| formula | space group | method | remark | result |
|---|---|---|---|---|
| ordered Ba0.5Sr0.5WO4 | I-4m2, tetragonal | PET-MAD-S 1.6 (machine-learned potential) | - | volume 18.1 Å³/atom |
| double perovskite Ba2LuBiO6 | - | hybrid DFT (HSE06) | - | formation energy -2.51 eV/atom |
| NaCuGa2O4 | P-6m2, hexagonal | MACE-MPA-0 (machine-learned potential) | - | volume 12.0 Å³/atom |
| SnPt4S3Se7 | P3m1, trigonal | rVV10 | without LO-TO splitting | highest zone-center phonon frequency 289 cm-1 |